Calculated properties

clean Si(001)-(2×1), reaction PH3(g) → PH2* + H* (dissociative adsorption) at facing atoms of two dimer rows (bare Si and bare Si), surface cell area 2.36 nm² by r2SCAN+rVV10 (remark: a state with two lone dangling bonds may have a lower, spin-polarized form) -> change in zero-point energy from the separated reactants to the product 0.06 eV